Calculated properties

Formula & Symmetry & Case & Method & Remark & Result \\
\hline
SrI$_{2}$ & #61 & Te-on-I substitution (TeI) (3-fold site), 1/16 substitution & GAM & - & total spin magnetic moment of the cell 1 μ_B \\
HfFe$_{2}$Ge & #225 & neutral Hf-site vacancy (VHf), 32-atom simulation cell & PBEsol+SOC & - & total spin magnetic moment of the cell 19.95 μ_B; maximum spin magnetic moment on a single atom 2.048 μ_B; highest atom-resolved orbital moment m$_{L}$ in absolute value 0.060 μ_B \\
ZrSiO4 & I41/amd & As substituting for O, 1 in 32 & AM05 & - & total spin magnetic moment of the cell 1 μ_B; maximum spin magnetic moment on a single atom 0.366 μ_B \\
cubic Hf$_{3}$N$_{4}$ & #220 & neutral N self-interstitial (N$_\text{i}$), 28-atom simulation cell & SCAN & - & total spin magnetic moment of the cell 1 μ_B; maximum spin magnetic moment on a single atom 0.246 μ_B \\
wurtzite-stannite Cu$_{2}$MnSiS$_{4}$ & - & neutral Si-on-Cu antisite defect (SiCu), 32-atom simulation cell & MS-PBEl & - & total spin magnetic moment of the cell 19 μ_B; maximum spin magnetic moment on a single atom 4.351 μ_B \\
LiYB4H16 & P-42m & neutral H vacancy (site 2 of 3), 44-atom cell & rev-vdW-DF2 & - & total spin magnetic moment of the cell 0.999 μ_B; maximum spin magnetic moment on a single atom 0.288 μ_B \\
GaAl$_{6}$P$_{2}$As$_{5}$ & #160 & neutral As-site vacancy (VAs) (site 1 of 5), 42-atom simulation cell & DFT-r2SCAN & doubtful: the moment doesn't fit the electron count, so bands are partly filled on this k-mesh & total spin magnetic moment of the cell 0.875 μ_B; maximum spin magnetic moment on a single atom 0.098 μ_B \\
delafossite AgInO2 & R-3m & Sb substituting for Ag, 1 in 7 & DFT-PBEsol & doubtful: the moment doesn't fit the electron count, so bands are partly filled on this k-mesh & total spin magnetic moment of the cell 1.334 μ_B; maximum spin magnetic moment on a single atom 0.178 μ_B \\
USbTe & P4/nmm & neutral Sb vacancy, 24-atom cell & DFT-PBEsol & doubtful & total spin magnetic moment of the cell 21.01 μ_B \\
CaInVF$_{6}$ & #149 & neutral Ne at an interstitial site (Ne$_\text{i}$), 27-atom simulation cell & DFT-PBEsol & - & total spin magnetic moment of the cell 6 μ_B; maximum spin magnetic moment on a single atom 1.583 μ_B \\
AgNCO & #63 & Cr-on-Ag substitution (CrAg), x_Cr = 25% & vdW-DF & doubtful: the moment doesn't fit the electron count, so bands are partly filled on this k-mesh & total spin magnetic moment of the cell 4.074 μ_B; maximum spin magnetic moment on a single atom 3.643 μ_B \\
LaInOSe$_{2}$ & #39 & neutral La-site vacancy (VLa), 30-atom simulation cell & DFT-PBEsol & doubtful & total spin magnetic moment of the cell 0.265 μ_B; maximum spin magnetic moment on a single atom 0.033 μ_B \\